{"formula": "OH/H-terminated Si(100)-(2×1) (one of each per dimer, all OH on the same side of the dimer row)", "case": "I atom (bonded to Si of the surface; accepting an H bond from O) of reacted HI (split into I (on Si) and H (on Si)), adsorbed at a surface density of 0.85 × 10¹⁴ per cm²", "xc": "HSE06 ΔSCF on r²SCAN+rVV10 geometries", "remark": "its lab check passed, but had no case like this; the surface is metastable, as it has a lower form; other products may be lower", "binding energy Eb of the iodine 3d5/2 level with respect to the vacuum level of the surface without adsorbates (calibrated to one measured line) [eV]": 624.27}
{"formula": "bare cubic TaN(100), distorted", "case": "I atom (bonded to 2 Ta of the surface) of reacted HI (split into I (on Ta) and H (on Ta)), coverage 0.65 per nm²", "xc": "PBEsol ΔSCF on r²SCAN+rVV10 geometries", "remark": "its lab check passed, but had no case like this; the thin slab distorts; the surface is metastable, as it has a lower form; the slab is probably too thin, so it may be 0.4 eV off; other products may be lower", "EB(I 3d5/2) (EF = 0, calibrated to one experimental line) [eV]": 619.81}
{"formula": "pristine CoSi2(111) terminated by a complete Si–Co–Si triple layer", "case": "I atom (bonded to Co and Si of the surface) of reacted HfI4 (split into HfI3 (on Co and Si) and I (on Co and Si)), adsorbed at a surface density of 0.91 × 10¹⁴ per cm²", "xc": "RPBE ΔSCF on r²SCAN+rVV10 geometries", "remark": "its lab check passed, but had no case like this; other products may be lower", "EB(I 3d5/2) (EF = 0, calibrated to one experimental line) [eV]": 619.35}
{"formula": "bare W(110)", "case": "I atom (bonded to 3 W of the surface) of reacted HI (split into I (on W) and H (on W)), coverage 0.88 per nm²", "xc": "PBEsol ΔSCF on r²SCAN+rVV10 geometries", "remark": "its lab check passed, but had no case like this; other products may be lower", "EB(I 3d5/2) (EF = 0, calibrated to one experimental line) [eV]": 620.32}